Simulation summary

When the (112) surface plane of tetragonal Ba2OTe (P4/nmm) is calculated with r²SCAN (remark: perhaps lowered by a distortion), the surface energy γ is 0.28 J/m2.
We ran r2SCAN+rVV10 on the (210) surface of Cs4InI5 (I4) and found that its surface energy γ is 0.19 J/m2.
When the (100) surface of OsSn (P213) is calculated with r²SCAN (remark: may be polar), the surface energy γ is 1.05 J/m2.
When the (20-1) surface of As2TeS2 (C2/m) is calculated with r2SCAN+rVV10, the surface energy γ is 0.31 J/m2.
We ran r2SCAN+rVV10 on the (111) surface plane of monoclinic P (C2/m) and found that its surface energy γ is 0.14 J/m2.
We ran r²SCAN on the (102) surface plane of tetragonal In2SnTe (indium tin telluride) (I-42d) and found that its surface energy γ is 0.42 J/m2.
We ran r²SCAN on the (111) surface of Ti5TaCo4 (P4/mmm) and found that its surface energy γ is 2.43 J/m2.
When the (110) surface plane of chalcopyrite LiInSe2 is calculated with r²SCAN, the surface energy γ is 0.46 J/m2.
We ran r²SCAN on the (114) surface plane of tetragonal intermetallic MgZr3Zn4 (I4/mmm) and found that its surface energy γ is 1.63 J/m2.
When the (010) surface of Sr2CaO3 (Fddd) is calculated with r²SCAN, the surface energy γ is 0.64 J/m2.
When the (20-21) surface plane of trigonal BaCa2P2 (barium calcium phosphide) (P-3m1) is calculated with r2SCAN+rVV10, the surface energy γ is 0.76 J/m2.
We ran r²SCAN on the (011) surface plane of orthorhombic KBePO4 (Pna21) and found that its surface energy γ is 0.69 J/m2.